Computed values

Formula; Space group; Case; Method; Remark; Result
trigonal PbSb2O6; P-31m, trigonal; bands: hse06, direction: fastest, kelvin: 300, field: 100, length: 50; ensemble Monte Carlo (on r2SCAN's valleys corrected by HSE06); -; "maximum drift velocity of electrons 1.79 10⁷ cm/s; field at which electrons reach 90% of their maximum velocity 400 kV/cm; drift velocity of electrons at 100 kV/cm 0.66 10⁷ cm/s; mean energy of electrons at 100 kV/cm 0.051 eV; mean velocity of electrons over their first 50 nm at 100 kV/cm 0.63 10⁷ cm/s; electron mobility along the field by Monte Carlo 77 cm²/(V s)"
LaAgOS; P4/nmm; bands: hse06, direction: fastest, kelvin: 300, field: 100, length: 50, alpha: 0.76; ensemble Monte Carlo (on r2SCAN's valleys corrected by HSE06, with an input set by hand); with an input chosen by hand, still rising where the simulation ends; maximum drift velocity of electrons 1.80 10⁷ cm/s
Na2HgSnS4; I-4; bands: hse06, direction: fastest, kelvin: 300, field: 100, length: 50; ensemble Monte Carlo (on r2SCAN's valleys corrected by HSE06); -; "maximum drift velocity of electrons 1.25 10⁷ cm/s; field at which electrons reach 90% of their maximum velocity 120 kV/cm; drift velocity of electrons at 100 kV/cm 1.01 10⁷ cm/s; mean energy of electrons at 100 kV/cm 0.103 eV; mean velocity of electrons over their first 50 nm at 100 kV/cm 0.95 10⁷ cm/s; electron mobility along the field by Monte Carlo 120 cm²/(V s)"
trigonal ordered Mg0.5Zn0.5O; P3m1, trigonal; -; ensemble Monte Carlo (on r2SCAN's valleys corrected by HSE06); -; "maximum drift velocity of electrons 2.68 10⁷ cm/s; field at which electrons reach 90% of their maximum velocity 340 kV/cm; electron mobility along the field by Monte Carlo 380 cm²/(V s); mean energy of electrons at 300 kV/cm 0.220 eV; mean velocity of electrons over their first 50 nm at 300 kV/cm 2.04 10⁷ cm/s; drift velocity of electrons at 300 kV/cm 2.20 10⁷ cm/s"
tetragonal Zn5GeAs2S4; P-4m2, tetragonal; bands: hse06, direction: fastest, kelvin: 300, field: 100, length: 50, alpha: 0.7; ensemble Monte Carlo (on r2SCAN's valleys corrected by HSE06, with an input set by hand); with an input chosen by hand; "maximum drift velocity of electrons 1.58 10⁷ cm/s; field at which electrons reach 90% of their maximum velocity 20 kV/cm; electron mobility along the field by Monte Carlo 1100 cm²/(V s)"
Be4TeSe3; I-42m; bands: hse06, direction: fastest, kelvin: 300, field: 100, length: 50, deformation: 1.22; ensemble Monte Carlo (on r2SCAN's valleys corrected by HSE06, with an input set by hand); with an input chosen by hand; "maximum drift velocity of electrons 1.59 10⁷ cm/s; field at which electrons reach 90% of their maximum velocity 110 kV/cm; fall of the electrons' velocity between the field of its maximum and twice that field 9 %; drift velocity of electrons at 100 kV/cm 1.41 10⁷ cm/s; mean energy of electrons at 100 kV/cm 0.092 eV; mean velocity of electrons over their first 50 nm at 100 kV/cm 1.35 10⁷ cm/s"
CuPt-ordered In0.5Al0.5P; -; bands: hse06, direction: fastest, kelvin: 300, field: 20, length: 50; ensemble Monte Carlo (on r2SCAN's valleys corrected by HSE06); -; "maximum drift velocity of electrons 1.32 10⁷ cm/s; field at which electrons reach 90% of their maximum velocity 56 kV/cm; fall of the electrons' velocity between the field of its maximum and twice that field 15 %; drift velocity of electrons at 20 kV/cm 0.70 10⁷ cm/s; mean energy of electrons at 20 kV/cm 0.050 eV; mean velocity of electrons over their first 50 nm at 20 kV/cm 0.60 10⁷ cm/s"
tetragonal MgInAlS4; I-4, tetragonal; bands: hse06, direction: fastest, kelvin: 300, field: 100, length: 50; ensemble Monte Carlo (on r2SCAN's valleys corrected by HSE06); -; "maximum drift velocity of electrons 1.52 10⁷ cm/s; fall of the electrons' velocity between the field of its maximum and twice that field 25 %; drift velocity of electrons at 100 kV/cm 1.26 10⁷ cm/s; mean velocity of electrons over their first 50 nm at 100 kV/cm 1.19 10⁷ cm/s; electron mobility along the field by Monte Carlo 200 cm²/(V s)"
tetragonal Hg2Si3S8; P-4, tetragonal; bands: hse06, direction: fastest, kelvin: 300, field: 100, length: 50; ensemble Monte Carlo (on r2SCAN's valleys corrected by HSE06); -; "maximum drift velocity of electrons 0.91 10⁷ cm/s; field at which electrons reach 90% of their maximum velocity 140 kV/cm; drift velocity of electrons at 100 kV/cm 0.70 10⁷ cm/s; mean energy of electrons at 100 kV/cm 0.075 eV; mean velocity of electrons over their first 50 nm at 100 kV/cm 0.68 10⁷ cm/s; electron mobility along the field by Monte Carlo 93 cm²/(V s)"
Zn3GaAsS3; Pmm2; bands: hse06, direction: fastest, kelvin: 300, field: 100, length: 50; ensemble Monte Carlo (on r2SCAN's valleys corrected by HSE06); -; "maximum drift velocity of electrons 1.69 10⁷ cm/s; field at which electrons reach 90% of their maximum velocity 38 kV/cm; fall of the electrons' velocity between the field of its maximum and twice that field 19 %; drift velocity of electrons at 100 kV/cm 1.45 10⁷ cm/s; mean energy of electrons at 100 kV/cm 0.513 eV; mean velocity of electrons over their first 50 nm at 100 kV/cm 2.41 10⁷ cm/s"
monoclinic NaCuSi6As6; P2/m, monoclinic; bands: hse06, direction: fastest, kelvin: 300, field: 100, length: 50; ensemble Monte Carlo (on r2SCAN's valleys corrected by HSE06); -; "maximum drift velocity of electrons 1.03 10⁷ cm/s; field at which electrons reach 90% of their maximum velocity 38 kV/cm; fall of the electrons' velocity between the field of its maximum and twice that field 11 %; drift velocity of electrons at 100 kV/cm 0.96 10⁷ cm/s; mean energy of electrons at 100 kV/cm 0.206 eV; mean velocity of electrons over their first 50 nm at 100 kV/cm 1.29 10⁷ cm/s"
tetragonal Ag2MgSnS4; I-42m, tetragonal; bands: hse06, direction: fastest, kelvin: 300, field: 100, length: 50, deformation: 0.855; ensemble Monte Carlo (on r2SCAN's valleys corrected by HSE06, with an input set by hand); with an input chosen by hand; "maximum drift velocity of electrons 1.67 10⁷ cm/s; field at which electrons reach 90% of their maximum velocity 46 kV/cm; field at the electrons' peak velocity 65 kV/cm; fall of the electrons' velocity between the field of its maximum and twice that field 24 %; drift velocity of electrons at 100 kV/cm 1.46 10⁷ cm/s; mean energy of electrons at 100 kV/cm 0.445 eV"